DFT results

Within GGA-PBEsol, a (100)-oriented Ge1 Sc1 Se1 surface (#129) (11.0-Å-thick slab) is found to have a specific surface energy of 1.18 J m-2.
a (11-20)-oriented Ni1 Ru3 surface (#187) (6.7-Å-thick slab) was studied in GGA-PBEsol, where its specific surface energy equals 3.42 J m-2.
a (111)-oriented Pu1 Rh3 surface (#221) (6.8-Å-thick slab) was studied in HISS (remark: doubtful: it includes the strain energy of another functional's geometry), where its specific surface energy equals 0.72 J m-2.
Within GGA-PBEsol, a (100)-oriented C1 Hf3 N2 Nb1 surface (#44) (11.1-Å-thick slab) is found to have a specific surface energy of 1.78 J m-2.
Within HSE, a (010)-oriented Cr1 Pt5 surface (#65) (11.7-Å-thick slab) (remark: doubtful: it includes the strain energy of another functional's geometry) is found to have a specific surface energy of 1.84 J m-2.
a (010)-oriented Al3 La2 Mg1 Pt2 surface (#8) (6.5-Å-thick slab) was studied in r²SCAN, where its specific surface energy equals 1.35 J m-2.
a (10-10)-oriented Sc6 Te2 Zn1 surface (#189) (13.3-Å-thick slab) was studied in LDA (remark: doubtful: it includes the strain energy of another functional's geometry), where its specific surface energy equals 1.08 J m-2.
Within LDA, a (10-10)-oriented Al3 Pd1 Si2 Y3 surface (#189) (5.9-Å-thick slab) (remark: doubtful: it includes the strain energy of another functional's geometry) is found to have a specific surface energy of 1.60 J m-2.